Computed values

When In(NO<sub>2</sub>)Cl<sub>2</sub> (#15) is calculated with hybrid DFT (HSE06), the calculated band gap is 4.73 eV.
When LiVWO6 (R3) is calculated with r2SCAN+rVV10, the calculated band gap is 2.77 eV.
When PbHgI<sub>4</sub> (#8) is calculated with optB86b-vdW, the calculated band gap is 0.98 eV.
We ran DD-r2SCANH with spin-orbit coupling on Zn<sub>2</sub>GaSbO<sub>6</sub> (#146) and found that its calculated band gap is 4.46 eV.
We ran DFT (r2SCAN) on spinel CdIn<sub>2</sub>Se<sub>4</sub> (#227) and found that its calculated band gap is 0.74 eV. When CdIn2Se4 (α, P-42m) is measured, the band gap is 1.55 eV (indirect, photoconductivity).
When RbOCN (#46) is calculated with hybrid DFT (HSE06), the calculated band gap is 6.28 eV.
When ReAlSi (#5) is calculated with hybrid DFT (HSE06), the calculated band gap is 0.87 eV.
We ran TASK on Rb<sub>2</sub>BiInBr<sub>6</sub> (#87) and found that its calculated band gap is 1.66 eV.